DFT results

In2Ni9Sb (space group No. 164) by PBEsol+SOC (remark: doubtful: it includes the strain energy of another functional's geometry) → mixing energy relative to Ni3In and Ni3Sb in the Pm-3m structure -23.18 meV per atom